{"formula": "benzene adsorbed on Ir(111), with a quarter layer of O in fcc hollows (2×2)", "case": "coverage 0.98 per nm², intact", "xc": "vdW-DF2", "remark": "a bond of the surface opens", "shortest adsorbate–surface C–O distance [Å]": 1.43}